Crystal, Symmetry, Case, Method, Remark, Electron affinity [eV], experiment
WMoS2Se2, "Cm, monoclinic", "freestanding sheet, 3 monolayers", HSE03, doubtful, 4.0, -
Sb2STe2, R3m, "sheet, 3 layers", PBE+D3(BJ), doubtful, 5.6, -
alpha-quartz silica (0001) surface, -, 12.7 Å thick film, DFT (PBEsol), -, 4.6, "SiO2 (amorphous): electron affinity = 0.9 eV (300 K, approximate)"
Sn2Ge6S3Se5, "Pm, monoclinic", "freestanding sheet, 2 monolayers", DFT (LDA), doubtful: the reference from which the result counts may be unsound, 3.9, -
ZrOSe (100) surface, "P4/nmm, tetragonal", 9.1 Å thick film, DFT (PBE), -, 4.1, -
silicon-III (001) surface, -, "d_slab = 6.7 Å, hydrogen termination", HSE03, -, 3.4, -
potassium fluoride (110) surface, "Fm-3m, cubic", 7.5 Å thick film, DFT (PBEsol), -, 0.9, -
Ca2OsH6 (111) surface, "Fm-3m, cubic", 8.3 Å thick film, DFT (PBE), -, 1.2, -